Calculations on SrAl2O4 (P21) (at 300 K) with r2SCAN yield a median MFP of heat-carrying phonons of 30 nm, a median velocity of the phonons responsible for heat conduction of 3.1 km s⁻¹ and a τ_median of heat-conducting phonons of 9.6 ps.

Calculations on triclinic CaSn2O5 (P-1, no. 2) (600 K) with r2SCAN yield a median MFP of heat-carrying phonons of 4.1 nm, a median velocity of the phonons responsible for heat conduction of 2.9 km s⁻¹ and a τ_median of heat-conducting phonons of 1.4 ps.

With r2SCAN, we obtain for Mg3SbN (Pm-3m) (at 300 K) a median MFP of heat-carrying phonons of 22 nm, a median velocity of the phonons responsible for heat conduction of 3.2 km s⁻¹ and a τ_median of heat-conducting phonons of 7.3 ps.

With r2SCAN, we obtain for tetragonal K2ZnP2O7 (P42/mnm, no. 136) (300 K) a median MFP of heat-carrying phonons of 15 nm, a median velocity of the phonons responsible for heat conduction of 2.6 km s⁻¹ and a τ_median of heat-conducting phonons of 5.3 ps.

With r2SCAN, we obtain for cubic Mg2C (Fm-3m, no. 225) (300 K) a median MFP of heat-carrying phonons of 21 nm, a median velocity of the phonons responsible for heat conduction of 6.8 km s⁻¹ and a τ_median of heat-conducting phonons of 3.3 ps.

Calculations on tetragonal SmBi2O4Br (P4/mmm, no. 123) (300 K) with r2SCAN yield a median MFP of heat-carrying phonons of 41 nm, a median velocity of the phonons responsible for heat conduction of 2.1 km s⁻¹ and a τ_median of heat-conducting phonons of 20 ps.

Calculations on tetragonal AgGa2AsSe2 (I-4m2, no. 119) (300 K) with r²SCAN+rVV10 yield a median MFP of heat-carrying phonons of 10 nm, a median velocity of the phonons responsible for heat conduction of 1.6 km s⁻¹ and a τ_median of heat-conducting phonons of 5.2 ps.

Calculations on orthorhombic MgZrN2 (Pnma, no. 62) (300 K) with r2SCAN yield a median MFP of heat-carrying phonons of 140 nm, a median velocity of the phonons responsible for heat conduction of 4.1 km s⁻¹ and a τ_median of heat-conducting phonons of 25 ps.

Calculations on LaRhO3 (Pnma) (at 300 K) with r2SCAN yield a median MFP of heat-carrying phonons of 30 nm, a median velocity of the phonons responsible for heat conduction of 2.8 km s⁻¹ and a τ_median of heat-conducting phonons of 10 ps.

Calculations on orthorhombic Sr2AuF6 (Cmce, no. 64) (300 K) with r2SCAN yield a median MFP of heat-carrying phonons of 36 nm, a median velocity of the phonons responsible for heat conduction of 2.1 km s⁻¹ and a τ_median of heat-conducting phonons of 17 ps.

Calculations on Ca3Zn2P4 (C2/m) (at 600 K) with r2SCAN yield a median MFP of heat-carrying phonons of 11 nm, a median velocity of the phonons responsible for heat conduction of 3.0 km s⁻¹ and a τ_median of heat-conducting phonons of 3.4 ps.

Calculations on monoclinic BaBi2Ga2O7 (C2, no. 5) (300 K) with r2SCAN yield a median MFP of heat-carrying phonons of 18 nm, a median velocity of the phonons responsible for heat conduction of 1.7 km s⁻¹ and a τ_median of heat-conducting phonons of 11 ps.

With r2SCAN, we obtain for NdYbS3 (Cmcm) (at 600 K) a median MFP of heat-carrying phonons of 7.5 nm, a median velocity of the phonons responsible for heat conduction of 2.0 km s⁻¹ and a τ_median of heat-conducting phonons of 3.7 ps.

Calculations on MnCrSnO6 (P42nm) (at 600 K) with r²SCAN+U yield a median MFP of heat-carrying phonons of 24 nm, a median velocity of the phonons responsible for heat conduction of 4.0 km s⁻¹ and a τ_median of heat-conducting phonons of 5.3 ps.

Calculations on orthorhombic GaO (Imm2, no. 44) (300 K) with r2SCAN yield a median MFP of heat-carrying phonons of 76 nm, a median velocity of the phonons responsible for heat conduction of 2.9 km s⁻¹ and a τ_median of heat-conducting phonons of 23 ps.

Calculations on CrHfTaO6 (P42nm) (at 600 K) with r²SCAN+U yield a median MFP of heat-carrying phonons of 26 nm, a median velocity of the phonons responsible for heat conduction of 3.2 km s⁻¹ and a τ_median of heat-conducting phonons of 6.3 ps.

With r²SCAN+U, we obtain for orthorhombic UVO5 (Pbcm, no. 57) (300 K) a median MFP of heat-carrying phonons of 28 nm, a median velocity of the phonons responsible for heat conduction of 2.9 km s⁻¹ and a τ_median of heat-conducting phonons of 6.1 ps.

With r2SCAN, we obtain for rhombohedral PbBi2CdO6 (R3, no. 146) (300 K) a median MFP of heat-carrying phonons of 27 nm, a median velocity of the phonons responsible for heat conduction of 1.8 km s⁻¹ and a τ_median of heat-conducting phonons of 13 ps.

Calculations on rhombohedral Cu3Mg2SbO6 (R-3c, no. 167) (600 K) with r2SCAN yield a median MFP of heat-carrying phonons of 24 nm, a median velocity of the phonons responsible for heat conduction of 2.9 km s⁻¹ and a τ_median of heat-conducting phonons of 6.0 ps.

Calculations on BaSrF4 (I41/amd) (at 300 K) with r2SCAN yield a median MFP of heat-carrying phonons of 40 nm, a median velocity of the phonons responsible for heat conduction of 2.4 km s⁻¹ and a τ_median of heat-conducting phonons of 12 ps.

With r²SCAN+U, we obtain for Fe2O2(TeO3) (P21/c) (at 300 K) a median MFP of heat-carrying phonons of 59 nm, a median velocity of the phonons responsible for heat conduction of 2.8 km s⁻¹ and a τ_median of heat-conducting phonons of 19 ps.

With r2SCAN, we obtain for orthorhombic RbBa2BiO5 (Immm, no. 71) (300 K) a median MFP of heat-carrying phonons of 7.4 nm, a median velocity of the phonons responsible for heat conduction of 2.2 km s⁻¹ and a τ_median of heat-conducting phonons of 3.5 ps.

With r²SCAN+rVV10, we obtain for rhombohedral ZnIn4P4S (R3m, no. 160) (300 K) a median MFP of heat-carrying phonons of 170 nm, a median velocity of the phonons responsible for heat conduction of 2.4 km s⁻¹ and a τ_median of heat-conducting phonons of 69 ps.

Calculations on delafossite CuGaO2 (R-3m) (at 600 K) with r2SCAN yield a median MFP of heat-carrying phonons of 30 nm, a median velocity of the phonons responsible for heat conduction of 3.5 km s⁻¹ and a τ_median of heat-conducting phonons of 6.9 ps.